* GdNbO₆Sr₂ [P2₁/c]: r²SCAN electron density of states mass 0.56 m_e, effective density of conduction states at 300 K 1.1e+19 per cm³, distance to the next conduction band of its spin 0.08 eV, distance to the conduction bottom of the other spin 0.15 eV, hole mass 3.7 m_e, hole density of states mass 3.9 m_e
* CaAuScS3 [Cmcm]: r²SCAN (remark: elastically unstable) elastic constant (C11) 87.7 GPa, elastic constant (C12) 23.9 GPa, elastic constant (C13) 28.3 GPa, elastic constant (C22) 64.4 GPa, elastic constant (C23) 28.4 GPa, elastic constant (C33) 194 GPa
* MgRh₈ [I4/mmm]: r²SCAN plasma frequency 4.39 eV, rms Fermi velocity 2.78 ×10⁵ m/s, resistivity times mean free path 8.00 ×10⁻¹⁶ Ω m², lowest plasma frequency 4.28 eV, highest plasma frequency 4.61 eV, resistivity times mean free path along best axis 7.01 ×10⁻¹⁶ Ω m²
* As₂HgS₄ [C2/m]: r²SCAN+rVV10 shifted to the HSE06 gap refractive index at long wavelengths 3.27, electronic permittivity 10.7, refractive index at 589 nm 3.85, birefringence at long wavelengths 0.544, birefringence at 589 nm 0.914, onset of direct absorption at 1 per μm 2.36 eV
* Ir₂Mg₃Ni [Cmmm]: r²SCAN field gradient Vzz (Ni) 1.17 ×10²¹ V/m², field gradient's asymmetry (Ni) 0.42, quadrupole coupling size (Ni) 4.58 MHz, highest NQR line (Ni) 2.35 MHz
* ClFe₃Na₂O₁₄P₄Rb [C2/c]: r²SCAN+U bulk over shear modulus 1.72, longitudinal sound speed 5.69 km/s, transverse sound speed 3.26 km/s, mean sound speed 3.62 km/s, Debye temperature 458 K, minimum lattice thermal conductivity 1.2 W/(m K)
* Ca2FeGaO5 [Pnma]: HSE06 calculated band gap 3.3 eV
* Fe₄Zn [I4/m]: r²SCAN unscreened plasma energy of free electrons 6.43 eV, lowest plasmon 15.52 eV, plasmonic quality −ε1/ε2 at 633 nm 0.29, sunlight absorbed by an opaque piece 36 %, daylight through a 10 nm film 29 %, width of hyperbolic range 0.00 eV
* Sr3Ir2Zn4 [C2/m]: r²SCAN interband ε2 (0.5 eV) 68, interband ε2 (0.75 eV) 34, interband ε2 (1 eV) 26, interband ε2 (1.25 eV) 23, interband ε2 (1.5 eV) 20, interband ε2 (2 eV) 15
* Cs2CuAuBr2Cl4 [I4/mmm]: r²SCAN+rVV10 energy above hull 30 meV/atom, cohesive energy 3.05 eV/atom, density 4.82 g/cm³, formation energy with spin-orbit coupling -1.276 eV/atom
* Nb2RhPt [P4/mmm]: r²SCAN states at the Fermi level 0.71 per eV per atom
* LiRh₃Sn₅ [Pbcm], 119Sn Mössbauer parameters: r²SCAN mean isomer shift against CaSnO3 or SnO2 1.96 mm/s
* Ba₄GdO₈Sb [Cmmm]: r²SCAN formation energy -2.9 eV/atom
* ScGa [I41/amd]: r²SCAN absorption of a small sphere in water (400 to 700 nm) 21 μm²/μm³, absorption of a small sphere in water (700 to 1350 nm) 5.6 μm²/μm³
* GeIn₃La₄ [Pmm2]: r²SCAN volume 32 Å³/atom
* CrFeMgO₄ [P4₁22]: r²SCAN+U electron mass (along c) 13 m_e
* Cs2K3CuSb2 [R-3m]: r²SCAN+rVV10 volume 38 Å³/atom
* Ag₃La₂Pd₂ [C2/m]: r²SCAN interband ε2 (3 eV) 11, interband ε2 (5 eV) 6.9
* C₈H₁₀N₄ [P2₁/c]: r²SCAN+rVV10 electrons per atom (filled shells, C 2p) 2.7, band centre from the valence band top (filled shells, C 2p) -4.94 eV, electrons per atom (filled shells, H 1s) 0.6, band centre from the valence band top (filled shells, H 1s) -6.52 eV, electrons per atom (filled shells, N 2p) 4.1, band centre from the valence band top (filled shells, N 2p) -3.90 eV
* Eu₃Pd₂ [R3̄]: r²SCAN width of hyperbolic range 0.00 eV, mean interband ε2 from 800 to 2500 nm 30
* BaF₁₀Te₂ [C2/c]: r²SCAN+rVV10 electron mass (along b) 1.1 m_e, electron mass (at 5° from c) 1.2 m_e, electron mass (at 5° from the normal to the bc plane) 2.4 m_e
* FeTiSbO6 [P-31c]: r²SCAN+U shifted to the HSE06 gap refractive index at long wavelengths 2.23, electronic permittivity 4.96, refractive index at 589 nm 2.33, birefringence at long wavelengths 0.095, birefringence at 589 nm 0.087, Abbe number 15
* PdF₂ (palladium(II) fluoride) [P2₁/c]: r²SCAN+rVV10 shear modulus 14.8 GPa, Young's modulus 39.4 GPa, Poisson ratio 0.33, density 5.96 g/cm³, hydrostatic bulk modulus 27.7 GPa, universal anisotropy index 5.7; vs expt.: PdF2 (phase not stated): density = 5.8 g/cm³ (293 K)
* NbSe₄V₂ [C2/m]: r²SCAN bulk over shear modulus 1.44, longitudinal sound speed 4.84 km/s, transverse sound speed 2.90 km/s, mean sound speed 3.21 km/s, Debye temperature 351 K, minimum lattice thermal conductivity 0.80 W/(m K)